{"compound": "IrNi5Cu2Al8", "space_group": "Cmmm", "system": "+2% biaxial strain in the (001) plane", "method": "GGA-PBE", "density of states N(E) averaged over approximately EF ± 0.4 eV [states/eV per atom]": 0.371}
{"compound": "Hf₃V₂S₂Se₈", "space_group": "P3m1", "system": "+2.4% uniaxial strain along [1-100], other dimensions held", "method": "PBE+D3(BJ)", "density of states N(E) averaged over approximately EF ± 0.4 eV [states/eV per atom]": 0.404, "spin polarisation in the vicinity of the Fermi level [%]": 65.92, "maximum local spin moment [Bohr magnetons]": 1.286, "ΔE vs. the undeformed cell [meV atom⁻¹]": 4.004, "longitudinal stress in uniaxial tension (+) or compression (−) [GPa]": 2.479}
{"compound": "Ba₄Bi₃", "space_group": "I-43d", "method": "LDA", "remark": "doubtful", "density of states N(E) averaged over approximately EF ± 0.4 eV [states/eV per atom]": 0.615}
{"compound": "FeCo₃", "space_group": "P-3m1", "system": "P-3m1 order with 25% unlike pairs", "method": "GGA-PBE", "density of states N(E) averaged over approximately EF ± 0.4 eV [states/eV per atom]": 1.076, "spin polarisation in the vicinity of the Fermi level [%]": -58.11, "maximum local spin moment [Bohr magnetons]": 2.486, "energy difference ΔE with respect to the P-6m2 ordered configuration [meV atom⁻¹]": -1.500}
{"compound": "Sn", "space_group": "Pm-3m", "method": "r²SCAN", "remark": "doubtful", "density of states N(E) averaged over approximately EF ± 0.4 eV [states/eV per atom]": 0.523}
{"compound": "TaMo₃S₈", "space_group": "Imm2", "system": "-1.5% biaxial strain in the (010) plane", "method": "rev-vdW-DF2", "density of states N(E) averaged over approximately EF ± 0.4 eV [states/eV per atom]": 0.287, "ΔE vs. the undeformed cell [meV atom⁻¹]": 7.314, "direction-averaged in-plane stress σip (positive for tension) [GPa]": -4.182}
{"compound": "TiV2NbO8", "space_group": "Pm", "system": "+2% biaxial strain in the (010) plane, other dimensions held", "method": "GGA-PBE", "density of states N(E) averaged over approximately EF ± 0.4 eV [states/eV per atom]": 0.325, "spin polarisation in the vicinity of the Fermi level [%]": 90.01, "maximum local spin moment [Bohr magnetons]": 1.519}
{"compound": "In₅Ga₂Sb₇", "space_group": "R3m", "method": "AM05", "remark": "doubtful", "density of states N(E) averaged over approximately EF ± 0.4 eV [states/eV per atom]": 0.049}
{"compound": "TaSi₇C₈", "space_group": "P3m1", "method": "GFN1-xTB (tight binding)", "density of states N(E) averaged over approximately EF ± 0.4 eV [states/eV per atom]": 0.153}
{"compound": "NbSn₃Te₈", "space_group": "P-6m2", "method": "LDA", "density of states N(E) averaged over approximately EF ± 0.4 eV [states/eV per atom]": 0.637}
{"compound": "Cd₃Mn₂Te₅", "space_group": "R-3m", "system": "spins alternating (10-10) planes", "method": "GGA-PBEsol", "density of states N(E) averaged over approximately EF ± 0.4 eV [states/eV per atom]": 0.372, "maximum local spin moment [Bohr magnetons]": 3.978, "total energy relative to the ferromagnetically initialized calculation [meV per Mn atom]": -18.50}
{"compound": "Mg₂HgIn₂Bi", "space_group": "Pm", "method": "GGA-PBEsol", "density of states N(E) averaged over approximately EF ± 0.4 eV [states/eV per atom]": 0.403}
{"compound": "ordered Hf₀.₅Ti₀.₅N", "space_group": "P4/mmm", "method": "GGA-PBEsol", "density of states N(E) averaged over approximately EF ± 0.4 eV [states/eV per atom]": 0.375}
{"compound": "ordered W₀.₃₇₅Mo₀.₆₂₅N", "space_group": "P-3m1", "method": "r²SCAN", "remark": "doubtful: the cells may differ in a second way, such as a distortion that only some of them made, so their differences needn't come from the stated change", "density of states N(E) averaged over approximately EF ± 0.4 eV [states/eV per atom]": 0.427, "energy difference ΔE with respect to the Cm ordered configuration [meV atom⁻¹]": 30.50}
{"compound": "ordered W₀.₅Mo₀.₅S₂", "space_group": "Pm", "method": "LDA", "density of states N(E) averaged over approximately EF ± 0.4 eV [states/eV per atom]": 0.307}
{"compound": "ScRe6Ge6", "space_group": "P6/mmm", "method": "LDA", "density of states N(E) averaged over approximately EF ± 0.4 eV [states/eV per atom]": 0.756}
{"compound": "HfNbTi2O8", "space_group": "Pmmm", "system": "at 8 GPa", "method": "AM05", "density of states N(E) averaged over approximately EF ± 0.4 eV [states/eV per atom]": 0.393}
{"compound": "V₃W₄N₇", "space_group": "P3m1", "system": "+0.8% uniaxial strain along [0001]", "method": "r²SCAN", "density of states N(E) averaged over approximately EF ± 0.4 eV [states/eV per atom]": 0.425, "ΔE vs. the undeformed cell [meV atom⁻¹]": 1.345, "longitudinal stress in uniaxial tension (+) or compression (−) [GPa]": 5.798}
{"compound": "W₃NbSSe₇", "space_group": "P3m1", "method": "LDA", "density of states N(E) averaged over approximately EF ± 0.4 eV [states/eV per atom]": 0.216}
{"compound": "Ti₂MoCN₂", "space_group": "P-3m1", "method": "r²SCAN", "density of states N(E) averaged over approximately EF ± 0.4 eV [states/eV per atom]": 0.389}
{"compound": "CoFe", "space_group": "R-3m", "method": "WC", "density of states N(E) averaged over approximately EF ± 0.4 eV [states/eV per atom]": 1.391, "maximum local spin moment [Bohr magnetons]": 1.482, "experiment": "CoFe (CuZn type, Pm-3m): ordered moment = 3 μB (for Fe, ordered state)"}
{"compound": "HfZrW₂S₈", "space_group": "C2/m", "method": "r²SCAN+rVV10", "density of states N(E) averaged over approximately EF ± 0.4 eV [states/eV per atom]": 0.465}
{"compound": "Ti₄S₆TeSe", "space_group": "Pm", "method": "r²SCAN+rVV10", "density of states N(E) averaged over approximately EF ± 0.4 eV [states/eV per atom]": 0.241}
{"compound": "VCoSi", "space_group": "Pnma", "method": "GGA-PBEsol", "density of states N(E) averaged over approximately EF ± 0.4 eV [states/eV per atom]": 0.788}
{"compound": "ReMoO₆", "space_group": "P42₁2", "method": "r²SCAN+rVV10", "density of states N(E) averaged over approximately EF ± 0.4 eV [states/eV per atom]": 0.177}
{"compound": "Ti₃Ta₃Al₂C₄", "space_group": "P-3m1", "system": "+1.5% shear strain between [1-100] and [0001]", "method": "LDA", "density of states N(E) averaged over approximately EF ± 0.4 eV [states/eV per atom]": 0.313}
{"compound": "IrPtO4", "space_group": "Pmmm", "method": "GGA-PBE", "density of states N(E) averaged over approximately EF ± 0.4 eV [states/eV per atom]": 0.514}
{"compound": "Ge₃Si₈C", "space_group": "Cm", "system": "-4.5% uniaxial strain along [100], other dimensions held", "method": "GFN1-xTB (tight binding)", "density of states N(E) averaged over approximately EF ± 0.4 eV [states/eV per atom]": 0.117, "ΔE vs. the undeformed cell [meV atom⁻¹]": 12.14, "longitudinal stress in uniaxial tension (+) or compression (−) [GPa]": -4.060}
{"compound": "Mo₃ReTe₈", "space_group": "Pmm2", "method": "rVV10", "density of states N(E) averaged over approximately EF ± 0.4 eV [states/eV per atom]": 0.258}
{"compound": "Ni5AuZn6", "space_group": "Pmmm", "system": "+0.5% uniaxial strain along [100]", "method": "r²SCAN", "density of states N(E) averaged over approximately EF ± 0.4 eV [states/eV per atom]": 0.318}
{"compound": "Hf2TaNbC4", "space_group": "C2/m", "system": "+1.12% shear strain between [010] and [100]", "method": "GGA-PBE", "density of states N(E) averaged over approximately EF ± 0.4 eV [states/eV per atom]": 0.294, "ΔE vs. the undeformed cell [meV atom⁻¹]": 0.978, "σ_shear [GPa]": 2.379}
{"compound": "luberoite (Pt₅Se₄)", "system": "-4.5% biaxial strain in the (001) plane, other dimensions held", "method": "GFN1-xTB (tight binding)", "density of states N(E) averaged over approximately EF ± 0.4 eV [states/eV per atom]": 0.345, "ΔE vs. the undeformed cell [meV atom⁻¹]": 74.60, "direction-averaged in-plane stress σip (positive for tension) [GPa]": -15.29}